DFT results

PET-OMat-S (machine-learned potential) predicts that Y_{Mg} (q = 0) (site 1 of 2) in Mg2Y3 (P4/mmm, #123) (40-atom supercell, Y-rich conditions) has a defect formation energy of 0.6 eV.

r2SCAN+rVV10 gives a neutral Ca vacancy in CaMg2S3 (Immm) (30-atom cell, from the pure elements) a defect formation energy of 7.7 eV.

BEEF-vdW gives V_{Fe} (q = 0) in FeLaO6Ti2 (R3, #146) (40-atom simulation cell, with respect to the elemental phases) (remark: doubtful: it includes the strain energy of another functional's geometry) a defect formation energy of -1.7 eV.

PBEsol gives V_{As} (q = 0) (site 1 of 2) in As2In7P2Sb3 (P1, #1) (28-atom simulation cell, with respect to the elemental phases) a defect formation energy of 2.3 eV.